compound; case; theory; remark; result
subsurface N interstitial in TiSi(210) (Si/Ti termination); axes b < c < a, the most weakly bound atom of an adsorbed layer of 5.1 N atoms/nm² (5 per cell), with the others left on the surface, most stable site up to 2.15 Å deep; rev-vdW-DF2; -; "height h of N above the top atoms of the bare surface -1.92 Å; nearest-neighbor N–Si distance 1.95 Å; nearest-neighbor N–Ti distance 1.98 Å; nearest-neighbor N–N distance between this atom and the rest of the layer 2.74 Å; partial charge on N from Bader analysis -1.72 e"
atomic N on the stepped Ir(211) surface; the most weakly bound atom of an adsorbed layer of 5.5 N atoms/nm² (4 per cell), with the others left on the surface, most stable site; rev-vdW-DF2; metastable, as a structure with two adatoms bonded lies lower; "height h of N above the top atoms of the bare surface 1.33 Å; nearest-neighbor N–Ir distance 1.86 Å; nearest-neighbor N–N distance between this atom and the rest of the layer 3.32 Å; partial charge on N from Bader analysis -0.57 e"
TS geometry for migration of atomic nitrogen into Cu(110); 1.8 N atoms/nm², between its most stable site on the surface and that up to 2.15 Å deep; rev-vdW-DF2; -; "height h of N above the top atoms of the bare surface -0.38 Å; nearest-neighbor N–Cu distance 1.86 Å; partial charge on N from Bader analysis -1.02 e"
subsurface interstitial N in stepped Mo(321); the most weakly bound atom of an adsorbed layer of 10.8 N atoms/nm² (6 per cell), with the others left on the surface, most stable site up to 2.15 Å deep; rev-vdW-DF2; metastable, as a structure with another adatom moved lies lower; "height h of N above the top atoms of the bare surface -2.62 Å; nearest-neighbor N–Mo distance 1.99 Å; nearest-neighbor N–N distance between this atom and the rest of the layer 3.61 Å; partial charge on N from Bader analysis -1.44 e"
N absorbed interstitially just under the (10-10) surface of Ru; the most weakly bound atom of an adsorbed layer of 4.3 N atoms/nm² (3 per cell), with the others left on the surface, most stable site 2.15 to 4.3 Å deep; rev-vdW-DF2; -; "height h of N above the top atoms of the bare surface -3.76 Å; nearest-neighbor N–Ru distance 2.00 Å; nearest-neighbor N–N distance between this atom and the rest of the layer 5.82 Å; partial charge on N from Bader analysis -1.03 e"